Computed values

CoRh2NiAl4 [I4mm] by SevenNet-l3i5 (machine-learned potential) → enthalpy of formation -0.88 eV/atom